DFT results

Crystal  System  Theory  Remark  Result
a-InGaZnO4 at a low density of 5.24 g/cm³  O atom (bonded to 2 In and 2 Zn; 3.71 Å from the defect) at interstitial H (charge -1; as a hydroxyl; nearest metals Zn at 2.7 Å, In at 2.8 Å, Ga at 2.8 Å, In at 3.0 Å and Zn at 3.1 Å)  HSE06 on r2SCAN geometries  such values missed their lab check; a learned potential made the glass; metals trap two of the electrons, and in HSE06 such forms are almost never as stable as charge +1; includes a lasting rearrangement of the glass  C_Q (e²qQ/h) of ¹⁷O 2.35 MHz
amorphous In-Ga-Zn oxide (In:Ga:Zn = 1:1:4)  O atom (bonded to 1 Ga and 2 Zn; 3.49 Å from the defect) at an O vacancy holding one H (charge +1; as H on metal; the missing O was bonded to 4 Zn; nearest metals Zn at 2.1 Å, Zn at 2.3 Å, Zn at 2.4 Å, Zn at 2.6 Å and Zn at 3.3 Å)  HSE06 on r2SCAN geometries  such values missed their lab check; a learned potential made the glass; includes a lasting rearrangement of the glass  C_Q (e²qQ/h) of ¹⁷O 4.88 MHz
amorphous In-Ga-Zn oxide (In:Ga:Zn = 4:1:1)  O atom (bonded to 3 In; to 4 In without the defect; 2.37 Å from the defect) at an O vacancy holding two H (charge +2; as one H on metal and a hydroxyl; the missing O was bonded to 4 In; nearest metals In at 2.1 Å, In at 2.2 Å, In at 2.3 Å, In at 2.7 Å and In at 3.6 Å)  r²SCAN  such values missed their lab check; a learned potential made the glass; includes a lasting rearrangement of the glass  C_Q (e²qQ/h) of ¹⁷O 2.81 MHz; asymmetry parameter η of the electric field gradient tensor 0.25
amorphous In-Ga-Zn oxide (In:Ga:Zn = 2:1:1)  O atom (bonded to 3 In and 1 Zn; 3.22 Å from the defect) at interstitial H (charge -1; as a hydroxyl; nearest metals In at 2.7 Å, In at 2.8 Å, In at 2.9 Å, Ga at 2.9 Å and Ga at 2.9 Å)  r²SCAN  such values missed their lab check; a learned potential made the glass; metals trap two of the electrons, and in HSE06 such forms are almost never as stable as charge +1; includes a lasting rearrangement of the glass  C_Q (e²qQ/h) of ¹⁷O 1.50 MHz; asymmetry parameter η of the electric field gradient tensor 0.87
amorphous Ga-Zn oxide (Ga:Zn = 1:1)  O atom (bonded to 3 Ga; 3.68 Å from the defect) at an O vacancy holding two H (charge +2; as one H on metal and a hydroxyl; the missing O was bonded to 2 Ga and 2 Zn; nearest metals Ga at 1.8 Å, Zn at 2.6 Å, Zn at 2.9 Å, Ga at 3.0 Å and Zn at 3.1 Å)  HSE06 on r2SCAN geometries  such values missed their lab check; a learned potential made the glass  C_Q (e²qQ/h) of ¹⁷O 5.78 MHz
amorphous oxide with a metal composition of In:Ga:Zn = 4:2:3  O atom (bonded to 3 In and 1 Ga; 3.34 Å from the defect) at interstitial H (charge -1; as a hydroxyl; nearest metals In at 2.6 Å, In at 2.8 Å, Zn at 2.8 Å, In at 2.9 Å and Zn at 3.0 Å)  LAK on r2SCAN geometries  such values missed their lab check; a learned potential made the glass; it may ionize in a larger cell; metals trap two of the electrons, and in HSE06 such forms are almost never as stable as charge +1  C_Q (e²qQ/h) of ¹⁷O 2.44 MHz
amorphous oxide with a metal composition of In:Ga:Zn = 1:3:2  O atom (bonded to 1 In and 3 Zn at 1.94 to 2.14 Å), pristine structure from quench run 2  HSE06 on r2SCAN geometries  such values missed their lab check; a learned potential made the glass  C_Q (e²qQ/h) of ¹⁷O -2.85 MHz
amorphous Ga2O3  O atom (bonded to 3 Ga; 2.41 Å from the defect) at interstitial H (charge -1; as H on metal; nearest metals Ga at 1.6 Å, Ga at 2.0 Å, Ga at 2.7 Å, Ga at 2.8 Å and Ga at 3.2 Å)  HSE06 on r2SCAN geometries  such values missed their lab check; a learned potential made the glass; usually not the lowest form at this charge  C_Q (e²qQ/h) of ¹⁷O 5.78 MHz